Simulation summary

When an O atom (bonded to 1 In and 2 Ga; 3.19 Å from the defect) at an O vacancy holding two H (charge +2; as one H on metal and a hydroxyl; the missing O was bonded to 3 Ga; nearest metals Ga at 1.9 Å, Ga at 2.0 Å, Ga at 2.4 Å, In at 3.3 Å and Ga at 3.3 Å) in amorphous InGaO_x (In/Ga = 1/1) is calculated with LAK on r2SCAN geometries (remark: such values missed their lab check; a learned potential made the glass), the quadrupole coupling C_Q of ¹⁷O is 3.51 MHz.